Formula & Space group & Case & Theory & Result \\
\hline
Mn$_{2}$GeSe$_{4}$ & Cmmm & in the unit cell of Mn$_{2}$SnSe$_{4}$ & HSE & magnetic moment 0.0 Bohr magnetons per atom \\
CaHfV$_{2}$O$_{8}$ & I$\bar{4}$m2 & - & r²SCAN+D3(BJ) & average volume per atom 12 Å^3/atom \\